Simulation summary

compound, case, method, remark, mean ICOHP of the intact back bonds to Si before the modification (lifted surface Si bonded to 2 Br and 1 H of the added atoms) [eV], mean ICOHP of the intact back bonds to Si after the modification (lifted surface Si bonded to 2 Br and 1 H of the added atoms) [eV]
"initially bare Si(100), with buckled dimers (p(2×2)), after adsorbing 6.8 HBr per nm²", 1.18 nm² cell, r2SCAN+rVV10, "a rebuilt layer, which a real surface needn't reach; from a provisional projection", -5.84, -5.38